First-principles data

| Formula | Symmetry | System | Theory | Remark | Result |
|---|---|---|---|---|---|
| non-crystalline InGaZnO4 formed by cooling at 3 kelvin per picosecond | - | O atom (bonded to 1 Ga and 2 Zn at 1.87 to 2.03 Å), pristine structure from quench run 4 | HSE06 on r2SCAN geometries | such values missed their lab check; a learned potential made the glass | ¹⁷O QCC (C_Q) -1.44 MHz |
| gaseous Mo(CO)5(NMe3) | - | - | ωB97M-V//PBE0-D3(BJ) | - | multiplicity of the most stable spin state 1 |
| bare TiN(100) | - | surface Ti atom (bonded to 5 N, and to O of the adsorbate; level with the adsorbate-free surface's top heavy atom) beside intact adsorbed N2O, coverage 0.86 per nm² | PBEsol ΔSCF on r2SCAN+rVV10 geometries | its lab check passed, but had no case like this; its calibration, in a metal, may not carry over; at best metastable, as a reacted form is lower | Ti 2p3/2 BE (vs. EF, one-point calibration to experiment) 455.09 eV |
| dissociation of adsorbed O2 into 2 O adatoms on Ru(0001) at an acetylacetonate coverage of 1.9 nm⁻² | - | 1.59 nm² cell, acac: acetylacetonate | harmonic transition-state theory on r2SCAN+rVV10//rev-vdW-DF2 | the same calculation in rev-vdW-DF2 missed its lab check on clean surfaces' barriers; an adsorbed state may be short-lived; no saddle, as the path falls straight to the products | log10 of the rate constant of the forward reaction in s⁻¹ at 200 °C 9.7; log10 of the rate constant of the forward reaction in s⁻¹ at 300 °C 10.2; log10 of the rate constant of the forward reaction in s⁻¹ at 400 °C 10.6 |
| the reaction MoF3* → MoF2* + F* on Mo(111) | - | - | harmonic transition-state theory on r2SCAN+rVV10//rev-vdW-DF2 | the same calculation in rev-vdW-DF2 missed its lab check on barriers | log10 of the rate constant of the forward reaction in s⁻¹ at 200 °C 10.3; log10 of the rate constant of the forward reaction in s⁻¹ at 300 °C 10.8; log10 of the rate constant of the forward reaction in s⁻¹ at 400 °C 11.1; log10 of the reverse reaction rate per site in s⁻¹ at unit coverages and 300 °C 11.0 |
| BN | F-43m | C on N's site next to S on N's site, charge +1, Cs symmetry | RPBE at r2SCAN's lattice | - | average C–B bond length (3 bonds of the defect C, 96-site supercell, single k-point) 1.571 Å |
| a Si dangling bond (backed by two Si and one O) with added H near the interface of HfO2/SiO2 on Si(001) | - | 0.5 Å into the Si from interface 4, the lower (001) face of Si against SiO2 | HISS | one site in one model; a lower structure may be missing; the same calculation in HSE06 missed its lab check | binding energy Eb referenced to an isolated H atom, positive for a bound state, with the defect charge unchanged at 0 3.70 eV; energy gained on binding a free hydrogen atom when the Fermi level lies at the valence band maximum of silicon 3.35 eV; energy gained on binding a free hydrogen atom when the Fermi level lies at silicon mid-gap 3.70 eV; binding energy referenced to a single H atom in vacuum (n-type limit with EF at the Si CBM, positive for exothermic binding) 3.70 eV |
| Ge–O bond cleavage in Ge(OH)3-OGe(OH)3 (a cluster model of GeO2) by H2PO4⁻ in aqueous solution | - | 3 added explicit waters, c(etchant) = 1 mol/L, along the associative path | LC-ωPBE-D3(BJ)/SMD//B3LYP-D4 | this method missed its lab check; the change with temperature is unreliable | log10 of the Eyring rate constant per bond (s⁻¹) at 80 °C and 1 M etchant 7.1; log10 of the Eyring rate constant per bond (s⁻¹) at 160 °C and 1 M etchant 6.0 |
| gas-phase ion-pair formation e⁻ + MoF5(SMe) → MoF4(SMe)⁺ + F⁻ + e⁻ | - | - | r2SCAN-D4//ωB97X-D3(BJ) | not checked against measurements | thermodynamic energy threshold E_thr at 0 K 9.15 eV |
| monoclinic ZrO2 | P21/c | pair made of a Mg-on-Zr substitution and a C-on-O substitution (MgZr–CO), charge +2, at a 3-fold site of O, C1 symmetry, atom: the defect's C, with 2 O, 1 Mg and 2 Zr as neighbours | r²SCAN | - | Einstein wavenumber ν̃_E in the stiffest direction with the remaining atoms held fixed 1060 1/cm; Einstein wavenumber along the intermediate principal axis (all other atoms fixed) 887 1/cm; Einstein-oscillator wavenumber ν̃_E for one atom vibrating along its axis of smallest force constant in an otherwise rigid lattice 522 1/cm |
| Si(100)-(2×1) with two H atoms per dimer, one at each end | - | O atom (bonded to 2 Si of the surface; accepting an H bond from O) of reacted H2O2 (split into O (on Si) and H2O (with no bond to the surface)), coverage = 0.85/nm2 | r2SCAN ΔSCF on r2SCAN+rVV10 geometries | not checked against measurements; other products may be lower | O 1s binding energy shift relative to the O atom bonded to H and O in gas-phase H2O2 -4.69 eV; initial-state part of the O 1s shift (relative to O bonded to H and O in gaseous H2O2) -1.12 eV; final-state (screening) part of the O 1s shift (relative to O bonded to H and O in gaseous H2O2) -3.57 eV |
| gas-phase reaction Si(OMe)3(OSiMe3) → Si(OMe)3 + OSiMe3 | - | - | a collision-limit estimate on r2SCAN-D4//PBE0-D3(BJ) | not checked against measurements | upper-limit estimate of log10(k∞ / s⁻¹) at T = 200 °C -42.3; upper-limit estimate of log10(k∞ / s⁻¹) at T = 300 °C -31.4; upper-limit estimate of log10(k∞ / s⁻¹) at T = 400 °C -23.7 |